{"formula": "tetragonal SrCu₂Se₄", "sg": "I4₁/a", "case": "(001) biaxial strain, ε∥ = +3.6%, ε⊥ = 0", "xc": "r2SCAN meta-GGA", "E_strained − E_unstrained [meV/atom]": 16.70, "average in-plane stress (σxx + σyy)/2 (tensile > 0) [GPa]": 2.848}
{"formula": "monoclinic PtNiGe₂", "sg": "Pm", "case": "-1.2% equibiaxial strain in (100)", "xc": "PET-OMat-S (machine-learned potential)", "E_strained − E_unstrained [meV/atom]": 2.678, "average in-plane stress (σxx + σyy)/2 (tensile > 0) [GPa]": -2.343}